First-principles data

SiCl4 on clean InP(110) (non-dissociative adsorption, θ = 0.68 nm⁻²) was studied in RPA@PBEsol//r2SCAN+rVV10 (remark: not checked against measurements; at best metastable, as a reacted form is lower in r2SCAN+rVV10), where its adsorption energy (negative if bound) equals -0.41 eV.

Within PBEsol on rescaled r2SCAN geometries, a free-standing (0001) nanofilm (thickness 1.08 nm) of Os (P63/mmc) (5-atomic-layer-thick film) is found to have a density of states at the Fermi level of 1.13 states/(eV atom).

Co on the Mg site in MgO (global-minimum configuration found for each charge state) was studied in r²SCAN (remark: not checked against measurements), where its relaxation volume (charge -1, Fermi level at the valence band top) equals 3.2 Å³ and its relaxation volume (charge -1, Fermi level at the conduction band bottom) equals -6.6 Å³.

Within r2SCAN+rVV10, t-HfO2:Mg (P42/nmc) with 3.12% Mg on the cation sublattice and 1.56% charge-compensating V_O on the O sublattice (epitaxial constraint: polar phase (111), biaxial strain +2%, orientation of lowest energy for this phase, 1 SQS, Hf31MgO63) (remark: the tetragonal cell is distorted, and is tetragonal only on average) is found to have a density of 10.138 g/cm³ and an effective polar phonon frequency of 229 cm-1.

polar orthorhombic (Pca21) Hf0.5Zr0.5O2 with Ce on 6.25% of the cation sites (clamped to the polar phase's (001) plane at +2% biaxial strain, in its own lowest orientation, one quasi-random Hf15Zr15Ce2O64 cell) was studied in LDA (remark: not checked against measurements), where its energy relative to the polar Pca21 film equals -10.5 meV per formula unit.

wurtzite AlN co-doped with Be (16.7% of cation sites) and Hf (16.7% of cation sites) (0 GPa, one Al32Be8Hf8N48 quasirandom supercell, spatially uniform +P to −P switching through P6_3/mmc) was studied in r2SCAN+rVV10, where its mean travel of the anions relative to the cations equals 1.078 Å and its effective charge of an anion over its travel equals -2.94 e.

Within rev-vdW-DF2//r2SCAN+rVV10, the reaction Zr* + 4 F* + pyridine(g) → Zr vacancy + ZrF4(py)(g) (py = pyridine) at a top Zr atom (originally bonded to already come out onto the surface, 6.4 Å from its site, and has 6 F) on fluorinated monoclinic ZrO2(-111), with 18.0 F per nm² (in a rebuilt form of the surface, 1.33 nm² cell) (remark: not checked against measurements; the surface has many rebuilt forms, and lower ones may exist; the surface is metastable, as it has a lower form) is found to have an overall reaction energy per atom removed of 1.01 eV.

Ru-for-Ni substitution at the Σ9 (221)[1-10] STGB of CsCl-type NiAl (most stable solute configuration, Γ = 1/0.74 atoms/nm²) was studied in r²SCAN, where its shortest Ru-Al distance from the solute equals 2.47 Å, its shortest Ru-Ni distance from the solute equals 2.70 Å, its Bader charge of the Ru solute equals -3.22 e and its Voronoi volume of the Ru solute equals 12.5 Å³.

Within r2SCAN+rVV10, NMe3 adsorbed on W(110), with half a layer of O in threefold hollows (2×1) (non-dissociative adsorption, θ = 0.88 nm⁻²) is found to have a shortest bond from adsorbate N to surface W of 2.64 Å and a largest change in C-N bond length on adsorption of 0.028 Å.

Within r2SCAN on HSE06 geometries, Si on C's site next to a vacancy of C in 4H-SiC (P63mc) (4H polytype, charge +1, spin 1/2, on the quasi-cubic site of C and the quasi-cubic site of C, about C1 symmetry, nucleus: Si with 3 C at 1.84 to 1.88 Å, with the most spin) is found to have a net spin on the atom (in its Voronoi cell) of 0.223 electrons.

The reaction O-H* + O-SiH2(NEt2)* → (O)2SiH2* + HNEt2 (later ligand exchange; following O-H* + SiH2(NEt2)2 → O-SiH2(NEt2)* + HNEt2; the grafted Si is bonded to one O of the surface) on a-SiO2 with 4.1 OH/nm² (surface cell area 1.45 nm²) was studied in transition-state theory on rev-vdW-DF2//r2SCAN+rVV10 (remark: r2SCAN+rVV10 missed its lab check on barriers; may be largely strain; one patch of a glass that a learned potential made), where its log10 of the rate constant of crossing the barrier in s⁻¹ (100 °C) equals 5.2, its log10 of the rate constant of crossing the barrier in s⁻¹ (200 °C) equals 6.7, its log10 of the rate constant of crossing the barrier in s⁻¹ (300 °C) equals 7.7 and its log10 of the rate constant of crossing the barrier in s⁻¹ (400 °C) equals 8.4.

Within B2GP-PLYP-D3(BJ)//ωB97X-D3(BJ), the reaction BFCl(g) + e⁻ → BF⁺(g) + Cl(g) + 2e⁻ (remark: not checked against measurements) is found to have a thermochemical threshold energy at 0 K of 13.77 eV.